First-principles data

BiMgBaH (P3m1), Bi_i[0], supercell of 32 atoms | HSE06 | computed largest Eg near the Fermi energy 0.976 eV | computed occupied-unoccupied gap 0.000 eV
HfTiTe4 (P2/m), Lu substituting for Hf, 1 in 4 | HSE06+D3(BJ) | ΔE_sub -0.63 eV
(110) CuIrHfSc surface (F-43m), thickness t = 11.4 Å | HSE06 | work function 3.91 eV
(110) Cr5V3 surface (P4/mmm), thickness t = 6.1 Å | r2SCAN+rVV10 | electronic DOS in a window of about ±0.2 eV centered on the Fermi energy 1.192 states/eV per atom
SnCs2Br4I2 (I4/mmm), V_Sn[0], 36-atom host supercell, chemical potentials taken from the elemental phases | r2SCAN | formation energy 3.98 eV
(100) Al2Ag2SSe3 surface (C2), thickness t = 16.3 Å | HSE06 | CBM depth below vacuum 4.38 eV
Sn3Ti2S4Se6 (Cm) | rVV10 (remark: doubtful: the gap is so narrow that the bands may be inverted) | CBM effective mass 0.84 m_0
CoCrHf (Amm2), Fe_Co (next to 2 Co, 4 Cr and 6 Hf), substitution level 1/12 | r2SCAN+rVV10 (remark: doubtful: it includes the strain energy of another functional's geometry) | ΔE_sub 0.39 eV
(11-20) LuTeH surface (P-6m2), thickness t = 9.6 Å | PBEsol | CBM depth below vacuum 3.37 eV
CrRh5 (P-62m), (10-10) surface, 16.0 Å film | r2SCAN | electronic DOS in a window of about ±0.2 eV centered on the Fermi energy 1.329 states/eV per atom
AuCaBa2 (R3m) | SOGGA (remark: doubtful: it includes the strain energy of another functional's geometry) | ΔEf -0.26 eV/atom
(111) In2Pd surface (Fm-3m), thickness t = 11.0 Å | HSE06 | work function 3.94 eV
AlGa5N3P3 (Cm), V_P[0] (site 1 of 3), supercell of 36 atoms | r2SCAN+rVV10 | computed largest Eg near the Fermi energy 0.243 eV | computed occupied-unoccupied gap 0.000 eV
Sc2TeSe (R-3m), (10-10) surface, 11.4 Å film | HSE06 | computed band gap 0.00 eV
Pt12HfSc3 (P4/mmm), V_Pt[0] (site 1 of 5), supercell of 32 atoms | PBEsol | electronic DOS in a window of about ±0.4 eV centered on the Fermi energy 0.540 states/eV per atom
CoFe7 (Fm-3m) | AM05 (remark: doubtful: it includes the strain energy of another functional's geometry) | ΔEf 0.07 eV/atom
MoWS3Se, 2D sheet | PBEsol (remark: doubtful) | VBM depth below vacuum 5.89 eV
CrTl2AgCl6 (C2/m), Cl_i[0], 30-atom host supercell, chemical potentials taken from the elemental phases | PBEsol | formation energy 0.38 eV
(100) RbO2F2 surface (C2/m), thickness t = 13.3 Å | r2SCAN | work function 6.27 eV
Zr4Se3Te5 (Pm), 2D sheet, 1L nanosheet | r2SCAN+D3(BJ) | energy of cleavage 0.35 J m-2
Al4Cu2RhCo (Cmm2) | HSE12s (remark: doubtful: it includes the strain energy of another functional's geometry) | mixing enthalpy with respect to Cmme RhCuAl2 and Cmme CoCuAl2 9.099 meV atom⁻¹
AlNi4Ge (Pmc21), V_Ge[0], supercell of 24 atoms | r2SCAN | avg. 1NN radial relaxation around the defect (+ outward, − inward) -0.055 Å | maximum displacement of a host atom from its unrelaxed position 0.219 Å
(001) CuRb2Cl2Br2 surface (Cmce), thickness t = 10.7 Å | r2SCAN | VBM depth below vacuum 6.34 eV
diplatinum silicide (P31m), Re_Pt (4-fold site), substitution level 1/18 | PBEsol | lattice parameter along the a axis 6.418 Å | cell parameter along the c axis 3.605 Å | mean dopant–neighbour distance over the 4 closest atoms 2.411 Å | relative change in volume per atom 0.364 %